Computed values

We ran r2SCAN on the (11-20) facet of In3AlAs4 (P3m1, #156) (4.2 Å slab) and found that its electron affinity is 3.51 eV.